Calculations on La4RuZn2 (C2/m) with r²SCAN yield an average DOS within approximately ±0.4 eV of the Fermi level of 0.839 states/eV per atom.

Calculations on Y3ScIn4N8 (Cm) with GGA-PBEsol yield a calculated largest spacing between adjacent energy levels near the Fermi level of 1.055 eV and a calculated energy gap between occupied and unoccupied states of 1.055 eV.

Calculations on the (001) surface of Pt8Sn (I4/mmm) (5.9 Å film) with HSE12s yield an electron work function of 5.50 eV.

With HSE, we obtain for a neutral N vacancy (site 3 of 4) in Sc7GaN8 (C2/m) (32-atom cell) a calculated largest spacing between adjacent energy levels near the Fermi level of 0.715 eV and a calculated energy gap between occupied and unoccupied states of 0.000 eV.

With r²SCAN, we obtain for a Sb-for-Bi substitution (Sb_Bi) in NiPtBi₂O₈ (#10) (1/4 substitution) a unit-cell edge length a of 4.643 angstrom, a length of lattice vector b of 6.544 angstrom, a lattice parameter c of 4.668 angstrom, an average distance from the dopant site to its 6 nearest neighbors of 2.016 angstrom and a change in cell volume per atom of -2.170 %.

Calculations on the (100) surface of Li₂InSbSe₄ (#119) (d_slab = 5.6 Å) with GGA-PBEsol yield a valence band maximum below the vacuum level of 4.87 eV.

Calculations on a Sr-for-Ba substitution (Sr_Ba) in BaAu₄Bi (#216) (25% Sr-doped) with MS1 yield an average DOS within approximately ±0.4 eV of the Fermi level of 0.331 states/eV per atom.

Calculations on In₅CP₄ (#87) with GGA-PBEsol yield a calculated Eg of 0.00 eV.

Calculations on the (101) surface of AgBiOSe (P4/nmm) (3.7 Å film) with MACE-MPA-0 (machine-learned potential) yield a surface energy σ of 0.34 J m-2.

Calculations on the (0001) surface of CaAu₃Zn₃ (#176) (d_slab = 10.5 Å) with LDA (remark: doubtful) yield an average DOS within approximately ±0.2 eV of the Fermi level of 0.296 states/eV per atom.

Calculations on an As-for-O substitution (As_O) (site 3 of 3) in ZrSi₂O₆ (#15) (1/24 substitution) with DD-RSH-CAM yield a calculated largest spacing between adjacent energy levels near the Fermi level of 4.117 eV, a calculated energy gap between occupied and unoccupied states of 4.117 eV, a net μ_spin per cell of 1 μB and a highest spin magnetic moment among all atomic sites of 0.399 μB.

With GGA-PBEsol, we obtain for a neutral Al-on-Rh antisite (Al_Rh) (site 1 of 2) in Rh₃CuAl₄ (#47) (32-atom host supercell) an average DOS within approximately ±0.4 eV of the Fermi level of 0.355 states/eV per atom.

Calculations on Cd₈SeTe₇ (#25) with r²SCAN yield a conduction-band effective mass of 0.09 m_0.

Calculations on the (110) surface of Au₄Cu₅Zn (#12) (d_slab = 11.2 Å) with PET-OMat-S (machine-learned potential) yield a surface energy σ of 1.22 J m-2.

With LDA, we obtain for Sb substituting for Ge in Ge2SnTe4 (P-1) (1 in 10) (remark: doubtful: it includes the strain energy of another functional's geometry) a substitutional energy of -0.03 eV.

With GGA-PBEsol, we obtain for the (010) surface of ScInN₂ (#26) (d_slab = 18.3 Å) a calculated minimum direct band gap of 1.691 eV.

Calculations on a neutral Zn-on-Al antisite in Zn4Al3 (P63/m) (28-atom cell, Al-rich) with optB86b-vdW (remark: doubtful: it includes the strain energy of another functional's geometry) yield a formation energy of -0.18 eV.

Calculations on Li substituting for Na in NaBH3 (P-1) (1 in 12) with GGA-PBEsol yield a substitutional energy of -0.02 eV.

Calculations on the (010) surface of Cs2Cu2SSe (Amm2) (10.7 Å film) with HSE yield a surface energy σ of 0.23 J m-2.

With HSE, we obtain for the (110) surface of Ca₄AuSnN₂ (#38) (d_slab = 5.7 Å) a calculated Eg of 0.48 eV.

With HSE, we obtain for the (100) surface of KBiO₂ (#15) (d_slab = 12.8 Å) a calculated minimum direct band gap of 3.018 eV.

With r²SCAN, we obtain for NaSrBO₃ (sodium strontium orthoborate) (#12) a conduction-band effective mass of 0.51 m_0.

Calculations on the neutral S vacancy (V_S) in Sr₄SSe₃ (#13) (relative to the pure elements, supercell of 32 atoms) with MACE-MPA-0 (machine-learned potential) yield a formation energy of 4.82 eV.

With HSE, we obtain for RbKAuAs (#40) a calculated Eg of 1.59 eV.

Calculations on neutral interstitial O (Oᵢ) in TiW₂ (#139) (supercell of 27 atoms, under tungsten-rich conditions) with r²SCAN yield a formation energy of -2.22 eV.

Calculations on a Si-for-B substitution (Si_B) in YbBO₃ (ytterbium borate) (#167) (1/8 substitution) with r²SCAN (remark: 4f levels left out; 4f moments left out) yield a net μ_spin per cell of 1 μB and a highest spin magnetic moment among all atomic sites of 0.263 μB.

With mBEEF, we obtain for the (100) surface of Sc3SiSe (P21/m) (14.9 Å film) (remark: doubtful: it includes the strain energy of another functional's geometry) a surface energy σ of 0.77 J m-2.

With GGA-PBEsol, we obtain for the (001) surface of Rh5In6 (Immm) (20.3 Å film) a surface energy σ of 1.22 J m-2.

Calculations on a P-for-Se substitution (P_Se) (site 1 of 4) in TaMoS₂Se₂ (#156) (1/12 substitution) with LDA yield an average DOS within approximately ±0.4 eV of the Fermi level of 0.476 states/eV per atom.

With LDA, we obtain for a Pb-for-Ti substitution (Pb_Ti) (8-fold site) in Ti₅Si₃ (pentatitanium trisilicide) (#193) (1/30 substitution) (remark: doubtful: it includes the strain energy of another functional's geometry) a substitutional energy of 4.32 eV.

Calculations on a neutral La self-interstitial (Laᵢ) in CaLa₂RuO₆ (#14) (relative to the pure elements, supercell of 40 atoms) with GGA-PBEsol yield a formation energy of 2.16 eV.

Calculations on a neutral Hf vacancy (site 6 of 6) in Hf6Ta2C5N3 (Pm) (32-atom cell) with HSE yield an average DOS within approximately ±0.4 eV of the Fermi level of 0.190 states/eV per atom.